First-principles data

Within PBEsol+D3(BJ), KNa2GaH6 (Fm-3m) (remark: doubtful: the cell and its end members may not have kept one structure) is found to have an energy of mixing from K3GaH6 and Na3GaH6 in the Fm-3m structure of 123.8 meV/atom.